1. LuAgS₂ (space group I4₁md, tetragonal): mBEEF calculated energy gap 1.45 eV